Simulation summary

Within GGA-PBEsol, CdV2O6 in Amm2 is found to have a VRH shear modulus G of 10.05 GPa, a Young's modulus (Voigt–Reuss–Hill average) of 28.56 GPa, an isotropic Poisson ratio (VRH) of 0.421, a longitudinal wave speed cL in a polycrystal of 4.675 km s⁻¹ and a polycrystalline shear wave velocity of 1.731 km s⁻¹.
Within mBEEF, MgZnPb2P4O16 in C2/m is found to have a calculated minimum direct energy gap of 1.663 eV.